First-principles data

| compound | symmetry | functional | remark | theoretical electronic band gap [eV] |
|---|---|---|---|---|
| CsZnZrTe3 | P21/m | HSE06 | - | 0.00 |
| CaSn2P2 | R-3m | HSE06 | - | 0.00 |
| NaAgSe | P4/nmm | r2SCAN | - | 0.55 |
| NdV2O6(IO3) | Pbcm | HSE06 | 4f levels left out | 3.90 |
| Ba2Ta2O7 | Imma | GW (G₀W₀@r2SCAN) | - | 4.92 |
| C14H18Br2N2Pd | P-1 | HSE06 | - | 3.69 |
| CuMnCrSe4 | Imma | HSE06 | - | 0.00 |
| Ba3GdIrO6 | R-3c | HSE06 | - | 3.31 |
| Dy4Si2O7S3 | I41/amd | r2SCAN | 4f levels left out | 3.06 |
| Ba2MnZrO6 | Fm-3m | r2SCAN+U | - | 2.34 |
| C10H6N4O4 | P21/c | HSE06 | - | 3.09 |
| Tl2NpBr6 | P-31m | HSE06 | - | 2.17 |